Calculated properties

Crystal & Symmetry & Case & Functional & Remark & Result \\
\hline
4H-carborundum & - & O incorporated on the C sublattice (O_C), 4H, q = 0, C site (4 × Si at 1.89 Å) & r2SCAN meta-GGA & such values missed their lab check & initial-state C 1s binding-energy shift from the perfect crystal (mean over 4 atoms 2.7 Å from the defect's centre) -0.08 eV; initial-state C 1s binding-energy shift from the perfect crystal (one atom 3.0 Å from the defect's centre) 0.29 eV; initial-state C 1s binding-energy shift from the perfect crystal (mean over 2 atoms 3.1 Å from the defect's centre, the lower in value of 2 sorts there) 0.32 eV; initial-state C 1s binding-energy shift from the perfect crystal (one atom 3.1 Å from the defect's centre, the higher in value of 2 sorts there) 0.37 eV \\
C & Fd-3m & interstitial C, charge -2 & r2SCAN meta-GGA & such values missed their lab check & initial-state C 1s binding-energy shift from the perfect crystal (one atom 0.0 Å from the defect's centre) -3.96 eV; initial-state C 1s binding-energy shift from the perfect crystal (one atom 1.3 Å from the defect's centre) -6.58 eV; initial-state C 1s binding-energy shift from the perfect crystal (one atom 1.4 Å from the defect's centre) -2.21 eV; initial-state C 1s binding-energy shift from the perfect crystal (one atom 1.5 Å from the defect's centre) -2.19 eV; initial-state C 1s binding-energy shift from the perfect crystal (one atom 1.6 Å from the defect's centre) -2.29 eV; initial-state C 1s binding-energy shift from the perfect crystal (one atom 2.0 Å from the defect's centre) -2.85 eV \\